1. manganese at the Σ5 (310)[001] symmetric tilt grain boundary in fcc iridium, one solute per 0.94 nm² of GB, occupying the most loosely packed Ir site: DFT (r2SCAN) (remark: this method missed its lab check) solute segregation energy, referenced to a substitutional site in bulk Ir (negative values favour segregation) -0.23 eV
2. F at the coincidence boundary between Ir (111) and TiN (001), one solute per 1.02 nm² of interface, lattice-matched at 16:11 surface cells with a 4.3° twist, mismatch strain of 3.6% and 0.3% taken up by TiN: RPBE (remark: not checked against measurements; an idealized interface, with no sites tried inside the TiN) ΔE_seg for the most stable segregation site, bulk Ir substitutional reference (negative = attractive) -2.57 eV